{"compound": "monoclinic HfO₂", "system": "Li-Sn pair (Liᵢ–Sn_{Hf}), minimum-energy configuration at every charge state", "method": "r2SCAN", "remark": "not checked against measurements", "lowest eigenvalue of the elastic dipole tensor in charge state +1, with the Fermi level at the VBM (positive for lattice expansion) [eV]": -2.0, "elastic dipole tensor, middle principal component, q = +1, E_F at VBM, positive if the defect expands the lattice [eV]": 5.4, "most positive principal value of the elastic dipole tensor for charge state +1, Fermi level pinned at the VBM (positive for an expansive defect) [eV]": 8.0}
{"compound": "rutile TiO₂", "system": "substitutional Ir on the Ti site, charge +1, spin 1, about D2h symmetry, nucleus: Ir with 6 O at 1.91 to 1.97 Å, part of the defect and with the most spin", "method": "HSE06", "remark": "transition-metal guests' couplings missed their lab check; much of the isotropic part may be the PAW potential's error; the PAW potential made test molecules' isotropic parts too large; the orbital term is left out, and may be large; the isotropic part lacks core polarization; in a test radical the isotropic part was over 25% off the all-electron value", "principal value of A(¹⁹³Ir) with the smallest absolute value [MHz]": -57.6, "intermediate-magnitude principal value of the ¹⁹³Ir hyperfine tensor [MHz]": -87.9, "¹⁹³Ir A-tensor principal component of greatest magnitude [MHz]": -90.0}